Calculated properties

We ran evGW@r2SCAN on Na₂AgCuTe₂ (P6̄m2, hexagonal) and found that its calculated band gap is 1.28 eV.

We ran r2SCAN+D3(BJ)-ATM on Ru₄Al₃In₉ (P1, triclinic) ((001) biaxial strain, ε = -1.2%) and found that its volume is 20.5 Å³/atom.

We ran BEEF-vdW on MnAlPb (I4mm, tetragonal) (remark: doubtful: it relaxed to a cell whose proportions differ from the given one's by over 8%; without LO-TO splitting) and found that its highest zone-center phonon is 227 cm-1.

When Nb₃CuAu₂Zn₆ (Cmmm, orthorhombic) (-1.2% strain applied along the [010] axis) is calculated with optB88-vdW, the calculated band gap is 0.00 eV.

When Ti₃WC₂As₂ (P3m1, trigonal) is calculated with PBEsol+SOC, the density of states within about 0.2 eV of the Fermi level is 0.228 states/eV per atom.

We ran r2SCAN+rVV10 on HfS2 (R-3m) and found that its calculated smallest direct gap is 2.321 eV.

When Cd5SSeTe3 (R3m) is calculated with r2SCAN+D3(BJ)-ATM, the volume is 31.4 Å³/atom.

We ran MACE-MPA-0 (machine-learned potential) on TiNiGe (Pnma) (+2% uniaxial strain along [010], other dimensions held) and found that its lowest optical phonon at the zone centre (negative if imaginary) is 83.11 cm⁻¹.